First-principles data

Within DFT-r2SCAN, an O atom (bonded to 2 In and 1 Ga; 3.33 Å from the defect) at interstitial H (charge -1; as a hydroxyl; nearest metals Zn at 2.5 Å, In at 2.8 Å, Ga at 2.9 Å, In at 2.9 Å and Ga at 3.5 Å) in amorphous InGaZnO4 of low density (4.75 g/cm³) (remark: not checked against measurements; a learned potential made the glass; it may ionize in a larger cell; metals trap two of the electrons, and in HSE06 such forms are almost never as stable as charge +1; includes a lasting rearrangement of the glass; without the cell's charged background, about 0.2 eV higher per unit of positive charge; with the core hole its sign may differ) is found to have an O 1s binding energy shift in the initial-state approximation, relative to the O mean in the pristine film of -0.04 eV and an initial-state oxygen 1s core-electron binding energy minus that of the same atom without the defect of 0.10 eV.